## Zr3Se4 (C2/m)
PET-MAD-S 1.6 (machine-learned potential) results
B0: 76 GPa

## Mn2Fe5Co (P3m1)
PBEsol results
formation enthalpy: -0.04 eV atom⁻¹

## Li3SbNi2O6 (C2/m), (010) facet, 4.5 Å thick film
r²SCAN+rVV10 results
valence band maximum below the vacuum level: 5.17 eV

## As4S3Te3, Se substituting for Te (6-fold site) in a sheet, 1 in 6
PBEsol results
remark: doubtful
electron affinity χ: 4.97 eV

## SiO2 (I-42d), Au substituting for Si, 1 in 16
PBEsol results
net magnetic moment of the simulation cell (spin only): 1 μB
maximum site-projected spin moment: 0.216 μB

## Sb2AsS2 (C2/m), aluminum on the arsenic site, 1/6 substitution
HSE06+D3(BJ) results
substitution energy E_sub: 0.64 eV

## B2 RhGa, neutral gallium vacancy, 32-atom supercell, Rh-rich conditions
PBEsol results
formation energy E_f: -0.35 eV

## CaMg2MnSe4 (Fmmm), arsenic on the selenium site (next to 1 Ca, 4 Mg and 1 Mn), 1/16 substitution
SCAN+rVV10 results
remark: doubtful: it includes the strain energy of another functional's geometry
substitution energy E_sub: 2.19 eV

## Y5NiPb3 (P63/mcm), neutral nickel vacancy, supercell of 36 atoms
r²SCAN+rVV10 results
density of electronic states g(E) within roughly 0.4 eV on either side of the Fermi level: 0.636 states/eV per atom

## LaCuPdSb2 (P4/nmm), neutral Sb vacancy (4-fold site), 40-atom cell, from the pure elements
HSE06 results
remark: doubtful: it includes the strain energy of another functional's geometry
formation energy E_f: 0.69 eV

## NbV7Pd (Imm2)
r2SCAN results
average volume per atom: 13.9 Å³ per atom

## YScRhPt (P4mm)
r2SCAN results
average volume per atom: 18.8 Å³ per atom

## Zr3CuN (Cmcm)
HSE06 results
formation enthalpy: -0.91 eV atom⁻¹

## AgHg2InSeS3 (Cm)
SCAN results
remark: doubtful: it includes the strain energy of another functional's geometry
formation enthalpy: -0.35 eV atom⁻¹

## Sr2Au3Ag (Cm), (010) facet, 7.1 Å thick film
r2SCAN results
computed band gap: 0.00 eV

## CaBi2O6 (P42/mnm)
HSE06 results
computed largest gap near EF: 0.948 eV
computed HOMO-LUMO energy gap ΔEHL: 0.948 eV

## PdP3 (Im-3), selenium on the phosphorus site, 1/24 substitution
r²SCAN+D3(BJ)-ATM+SOC results
density of electronic states g(E) within roughly 0.4 eV on either side of the Fermi level: 0.373 states/eV per atom

## V3Cr (Immm), (010) facet, 8.3 Å thick film
PBEsol results
density of electronic states g(E) within roughly 0.2 eV on either side of the Fermi level: 1.283 states/eV per atom

## Pb2CdHgSn4Se8 (P2/m)
LAK results
density of electronic states g(E) within roughly 0.4 eV on either side of the Fermi level: 0.197 states/eV per atom

## VSnS2Se2 (P2/m)
LDA results
magnetic moment: 0.06 μ_B/atom

## Fe2Pt2PdNi (Cm)
PBEsol results
remark: without LO-TO splitting
highest optical phonon frequency at Γ: 247 cm^-1

## ZrNbSb (Pnma), (100) facet, 7.3 Å thick film
r²SCAN+SOC results
remark: doubtful: it includes the strain energy of another functional's geometry
surface energy σ: 2.17 J/m^2

## V2Pt9Au (P4/mmm), nickel on the platinum site (site 4 of 4), 1/18 substitution
PBEsol results
remark: doubtful
net magnetic moment of the simulation cell (spin only): 1.135 μB

## Hf2GaN (R-3m), Pb substituting for Hf, 1 in 14
r²SCAN+rVV10+SOC results
remark: doubtful: it includes the strain energy of another functional's geometry
substitution energy E_sub: 3.25 eV

## Hf3MnN (Cmcm)
PBEsol results
computed band gap: 0.00 eV

## Ba2Mg6Sn3 (P-62m), (10-10) surface, 22.7 Å film
HISS results
density of electronic states g(E) within roughly 0.2 eV on either side of the Fermi level: 0.273 states/eV per atom

## Pt4Ag2Se5S (Cm)
r2SCAN results
formation enthalpy: -0.39 eV atom⁻¹

## 1T-VSe2 (P-3m1)
LDA results
density of electronic states g(E) within roughly 0.4 eV on either side of the Fermi level: 0.737 states/eV per atom
spin polarisation near the Fermi level: 11.56 %
maximum site-projected spin moment: 0.562 μB

## Al2S3 (R-3), neutral sulfur vacancy, supercell of 70 atoms
r2SCAN results
mean radial shift ⟨Δr⟩ of the defect's first neighbours (negative if inward): -0.122 Å
maximum host-atom displacement: 0.698 Å

## Hf3Mn2Pd (P4/mmm), (110) surface, 6.7 Å film
r2SCAN results
density of electronic states g(E) within roughly 0.2 eV on either side of the Fermi level: 0.854 states/eV per atom
spin polarisation near the Fermi level: -47.65 %
maximum site-projected spin moment: 3.234 μB

## RuAgF6 (R-3), neutral silver self-interstitial, supercell of 32 atoms
optB88-vdW results
net magnetic moment of the simulation cell (spin only): 11 μB
maximum site-projected spin moment: 1.867 μB

## Mg3Au2Zn4 (C2/m), Hg substituting for Zn (next to 2 Au, 6 Mg and 2 Zn), 1 in 16
LDA results
remark: doubtful: it includes the strain energy of another functional's geometry
substitution energy E_sub: -0.49 eV